| Compound | Space group | Case | Functional | Frequency at 50% cumulative lattice thermal conductivity [cm-1] | Frequency at 90% cumulative lattice thermal conductivity [cm-1] |
|---|---|---|---|---|---|
| monoclinic NbO8Sb3 | Pc, #7 | at a temperature of 300 K | DFT (r2SCAN) | 55 | 236 |
| cubic AgCoCr4Se8 | F-43m, #216 | at a temperature of 300 K | DFT (r2SCAN) | 32 | 97 |
| hexagonal Cs2Ge3O9Ti | P6_3/m, #176 | at a temperature of 600 K | DFT (r2SCAN) | 45 | 289 |
| hexagonal Sc5Si3 | P6_3/mcm, #193 | at a temperature of 300 K | DFT (r2SCAN) | 85 | 188 |
| CoPt3 | Pm-3m | at 300 K | DFT (r2SCAN) | 64 | 140 |
| MnP-type platinum monogermanide | - | at a temperature of 600 K | DFT (r2SCAN) | 44 | 103 |
| LiYF4 | I41/a | at 600 K | DFT (r2SCAN) | 58 | 202 |
| orthorhombic As2K2LiTi | Ibam, #72 | at a temperature of 300 K | r2SCAN+rVV10 | 57 | 121 |
| hexagonal Mo2SSe3 | P-6m2, #187 | at a temperature of 300 K | r2SCAN+rVV10 | 73 | 136 |
| tetragonal cadmium diarsenide | P4_12_12, #92 | at a temperature of 300 K | r2SCAN+rVV10 | 26 | 78 |
| chalcopyrite As2BeSi | - | at a temperature of 300 K | DFT (r2SCAN) | 90 | 149 |
| YPaSe4 | C2/m | at 600 K | r2SCAN+rVV10 | 35 | 94 |